Computed values

According to ωB97M-V//ωB97X-D3(BJ), the formation of IrH(CO)2 and SiHCl2OC(CH3)(CHC(CH3)(O)) from Ir(acac)(CO)2 and SiH2Cl2 via gas-phase ligand exchange (acac: acetylacetonate) (remark: not checked against measurements; the saddle lies below the separated products) has an activation enthalpy at 298 K (from separated reactants, singlet path) of 85.8 kJ/mol.

At the HSE06 on r2SCAN geometries level, an O atom (neighbours Ga at 1.84 Å (which has 3 O), Ga at 1.85 Å (4 O), Zn at 1.96 Å (4 O); 3.06 Å from the defect) at an O vacancy (charge +1; the missing O was bonded to 2 Ga and 2 Zn; nearest metals Ga at 1.9 Å, Zn at 2.4 Å, Zn at 2.4 Å, Ga at 2.7 Å and Ga at 3.5 Å) in amorphous In-Ga-Zn oxide (In:Ga:Zn = 1:3:6) (remark: not checked against measurements; a learned potential made the glass; this form is never the stable one in HSE06) shows an isotropic ¹⁷O hyperfine coupling of -39.9 MHz, a principal ¹⁷O hyperfine value (smallest in size) of -25.8 MHz, a principal ¹⁷O hyperfine value (middle in size) of -26.1 MHz and a principal ¹⁷O hyperfine value (largest in size) of -67.8 MHz.

At the r2SCAN+rVV10 level, rearranged, initially bare β-Ga2O3(010) with 7.3 O/nm² each replaced by 2 Cl (lateral cell area of 1.37 nm²) (remark: a rebuilt layer, which a real surface needn't reach) shows a number of broken back bonds in the cell of 4.

According to ωB97M-V//ωB97X-D3(BJ), gaseous Ti(NMe2)2⁻ (doublet, anion of: bis(dimethylamido)titanium) has an electronic energy of the quartet relative to the doublet of 0.38 eV.

At the ωB97M-V/SMD//B3LYP-D4 with no outer waters and a literature proton hydration energy level, the aqueous half-reaction [Ru(NH2OH)(H2O)5]³⁺ + e⁻ ⇌ [Ru(NH2OH)(H2O)5]²⁺ (ligand, in any protonation state: hydroxylamine) (remark: this method missed its lab check; the method's mean absolute error on like measurements is 0.49 V) shows a standard reduction potential vs SHE of 1.08 V.

According to HSE06 on r2SCAN geometries, an H atom (neighbours Ga at 1.65 Å (which has 3 O), Zn at 1.72 Å (3 O); nearest O at 2.79 and 2.80 Å) at an O vacancy holding one H (charge -1; as H on metal; the missing O was bonded to 2 Ga and 1 Zn; nearest metals Ga at 1.8 Å, Zn at 1.9 Å, Ga at 2.7 Å, Ga at 3.1 Å and Ga at 3.4 Å) in a-In–Ga–Zn–O with cation ratio In:Ga:Zn = 1:1:4 (remark: such values missed their lab check, which had only other elements; a learned potential made the glass; it may ionize in a larger cell; metals trap two of the electrons, and in HSE06 such forms are almost never as stable as charge +1) has a quadrupole coupling C_Q of ²H of 0.086 MHz and a field-gradient asymmetry η of 0.18.

According to B3LYP-D4/C-PCM, the reaction of HCl with Ge(OH)2F–OSiH3 (model compound for oxidized SiGe) that cleaves the Ge–O linkage in aqueous solution (3 more waters included explicitly, 1 mol dm⁻³ etchant with its components already associated, proceeds associatively) (remark: this method missed its lab check) has a Gibbs energy rise at 25 °C (between the two points that set ωB97M-V's barrier) of 23.2 kJ/mol.

According to detailed balance with unit sticking on rev-vdW-DF2, CH3CH2CH2CH3 on Si-terminated Mo3Si(110) (remark: this method missed its lab check on binding energies) has a log10 of the desorption rate constant in s⁻¹ (200 °C) of 11.8, a log10 of the desorption rate constant in s⁻¹ (300 °C) of 12.4 and a log10 of the desorption rate constant in s⁻¹ (400 °C) of 12.8.

At the ωB97X-D3(BJ) level, gaseous BiBr3⁺ (doublet, cation of: bismuth tribromide) shows a zero-point energy of 0.061 eV.

At the r2SCAN+rVV10 level, the reaction N-SiH(NMe2)2* + H → N-SiH(NMe2)* + HNMe2 (ligand's removal by a hydrogen atom; following N-H* + SiH(NMe2)3 → N-SiH(NMe2)2* + HNMe2; the grafted Si is bonded to one NH of the surface) on β-Si3N4(0001) surface with 6.0 NH2/nm² and 6.0 NH/nm² (1.50 nm² slab cell) (remark: the saddle covers only part of the step) shows a Bader charge of the reacting Si atom at the transition state of 3.10 e, a Bader charge of the reacting N atom at the transition state of -1.37 e and a Bader charge of the reacting H atom at the transition state of -0.10 e.

At the rev-vdW-DF2 level, Al(CH3)3 on Al/Ni-terminated NiAl(110) in the presence of preadsorbed CH3 (5.3 × 10¹⁴ cm⁻²) (simulation cell of 0.94 nm² in the surface plane) shows a shortest bond from adsorbate Al to surface Ni of 2.41 Å, a shortest bond from adsorbate Al to surface Al of 2.85 Å, a shortest bond from adsorbate C to surface Al of 2.18 Å and a longest Al-C bond length within the adsorbate of 2.31 Å.

At the HSE06-D3(BJ)//r2SCAN+rVV10 level, the reaction [C2H3O2]* + Hf(NEtMe)4 → NEtMe* + [C2H3O2]Hf(NEtMe)3 (Hf(NEtMe)4 = tetrakis(ethylmethylamido)hafnium) at a full inhibitor layer of acetic acid (bound by AcOH + OH* → C2H3O2* + H2O; 3.4 per nm²), less one molecule per cell, on amorphous SiO2 with 4.1 OH per nm² (1.45 nm² cell) (remark: not checked against measurements; one patch of a glass that a learned potential made; the slab has a lower form) shows a reaction energy (from the separated reactants to the adsorbed products) of -1.49 eV and a reaction energy (from the separated reactants to the separated products) of -0.72 eV.

According to HSE06 on r2SCAN geometries, O-doped GaN (P63mc, 6.25% of N sites substituted, 2.7×10²¹ cm⁻³) (periodically repeated neutral dopants, lattice constants fixed at the undoped r2SCAN values, no SOC) (remark: not checked against measurements; the Fermi level is uncertain) has a Fermi level above the conduction band edge of 1.913 eV.

At the RPBE + transition-state theory with r2SCAN vibrations level, Pd2Al3 [P-3m1, trigonal] (stoichiometric composition) (remark: the same calculation in r2SCAN missed its lab check on diffusion in compounds; a lower path may exist) shows a Arrhenius activation energy at 300 °C of the net-transport (not tracer) diffusivity of Pd (in the basal plane) of 2.37 eV, a log10 of the net-transport (not tracer) diffusivity of Pd in cm²/s at 100 °C (in the basal plane) of -31.7, a log10 of the net-transport (not tracer) diffusivity of Pd in cm²/s at 300 °C (in the basal plane) of -20.6 and a log10 of the net-transport (not tracer) diffusivity of Pd in cm²/s at 400 °C (in the basal plane) of -17.5.

At the r2SCAN+rVV10 level, the reaction Si-C + HF → Si-F + H-C of one molecule with one Si-C bond in hydrogen-free silicon oxycarbide glass with 9 atomic percent carbon (simulated as Si42C10O64) (reaction at Si having 2 Si–O and 2 Si–C bonds, cleaving a representative 1.89 Å bond to C that is 4-fold coordinated by Si at 84°, 103° and 112° to the cleaved bond) (remark: this method missed its lab check on reaction energies; the glass is a bond-switching model) shows a reaction energy (from the free gas and the empty glass, negative if favourable) of -0.49 eV.

According to PBEsol on HSE06 geometries, an Al(i) center in alpha-Al2O3 [R-3c, rhombohedral] (charge +2, spin 1/2, about C3 symmetry, nucleus: Al with 6 O at 1.91 to 1.99 Å and 1 Al at 2.25 Å, part of the defect, 2.25 Å from the atom with the most spin) (remark: this charge is never the stable one; the isotropic part lacks core polarization) has an isotropic ²⁷Al hyperfine coupling a of 573 MHz and an axial ²⁷Al hyperfine coupling b (A∥ = a + 2b) of 23.9 MHz.